Simulation summary

With r²SCAN, we obtain for BaGe₂In₂ (#62) a density of states at the Fermi level of 0.088 per eV per atom. With HSE06, we obtain for Cl₈Cs₃KMn₂ (#164) a largest magnitude of the magnetisation integrated over one Mn-centred atomic sphere of 4.29 μB.